Calculated properties

the reaction Ru(CH2CHCHCH2)(PhEt)* + O* → Ru(PhEt)* + CH2CHCHCH2O* on Ru(0001) precovered with 7.5 O per nm² (1.59 nm² cell, PhEt: ethylbenzene) was studied in rev-vdW-DF2 (remark: this method missed its lab check on clean surfaces' barriers; an adsorbate's ring lies on the surface, and has nearly left its metal; an adsorbed state may be short-lived; the barrier may be far too high, as the path may not begin at the reactant's lowest pose; only an estimate, as no saddle converged), where its ΔE‡ from the separately adsorbed reactants equals 2.05 eV.

an extra Ir atom in amorphous phosphosilicate with eight Si per P (mean over cells' lowest sites) was studied in r2SCAN+rVV10 on r2SCAN geometries (remark: not checked against measurements; the glass is a bond-switching model; inside a band), where its (2+/3+) triple donor level above the valence band equals -0.54 eV.

an NbOI2-type monolayer of NbOCl2 (at +4% strain along the halogen-bridged axis with the other axis held, uniform polarization reversal at fixed lattice) was studied in DFT (PBEsol) (remark: not checked against measurements), where its energy barrier for polarization switching equals 15.74 meV per 8-atom cell.

Within r2SCAN+rVV10, the reaction Mg-O-H* + Sn(NMe2)4 → Mg-O-Sn(NMe2)3* + HNMe2 (next cycle's ligand exchange; following O-H* + MgCp2 → O-Mg(C5H5)* + CpH and then O-Mg(C5H5)* + H2O → O-Mg(OH)* + CpH; the grafted Mg is bonded to two O and one OH of the surface) on OH-terminated α-cristobalite SiO2(101) with 4.9 OH nm⁻² as single silanols (1.63 nm² cell) (remark: this method missed its lab check on barriers; a barrierless path may exist; the reference surface relaxed to a lower form; the starting fragment isn't quite the equation's) is found to have an activation energy from the adsorbed state of 0.19 eV, an ETS relative to the separated reactants of -1.95 eV, a reverse activation barrier Ea,r with respect to the adsorbed products of 0.69 eV and an overall Ea (max. rise from any state to a later state, incl. desorption) of 1.08 eV.